Calculated properties

r²SCAN+U gives YNi2PaO6 (space group P21/c) a Néel transition temperature of 19 K, a TMF of 32 K, an asymptotic Curie temperature of 23 K, a magnon band width of 15 meV, a maximum magnon velocity of 1.2 km/s and a minimum spin-wave velocity of 0.67 km/s.

r2SCAN meta-GGA gives MnRuIr6 (space group P-6m2) a minimum ruthenium–iridium bond distance d_min of 2.67 angstrom and a minimum manganese–iridium bond distance d_min of 2.69 angstrom.

r²SCAN+rVV10 gives La3SbN (space group P4/mbm) a L* of 56, a color coordinate a* of 31, a CIELAB yellow-blue coordinate b* of -10 and a C*ab of 32.

r2SCAN meta-GGA predicts that ScRuPdZn (space group Pmmm) has an avg. Bader charge (Sc) of 1.55 e, an avg. Bader charge (Ru) of -0.87 e, an avg. Bader charge (Pd) of -0.86 e and an avg. Bader charge (Zn) of 0.18 e.

r²SCAN+U+rVV10 predicts that Ni5(TeO3)4Cl2 (space group C2/c) has a hole effective mass along b of 3.4 mₑ and a mh at 2° to the (001) plane normal of 24 mₑ.

r²SCAN+rVV10 gives BaLaPdSe3 (space group Cmcm) a reflectance at 450 nm of 27 %, a reflectance at 550 nm of 20 %, a reflectance at 633 nm of 21 % and a reflectance at 650 nm of 21 %.

r2SCAN meta-GGA gives TlTaO4 (space group P2/c) a calculated smallest direct band-gap energy Eg,dir of 2.94 eV and a calculated band gap with SOC of 2.71 eV.

r2SCAN meta-GGA gives BaIr2BAs (space group I4mm) an elastic stiffness C11 of 238 GPa, an elastic stiffness C12 of 95.6 GPa, an elastic stiffness C13 of 51.9 GPa, an elastic stiffness C33 of 117 GPa, an elastic stiffness C44 of 39.7 GPa and an elastic stiffness C66 of 122 GPa.